Simulation summary

ordered InP0.5As0.5 [R3m], (11-20) facet, 4.3 Å thick film
functional: r²SCAN
EA: 3.5 eV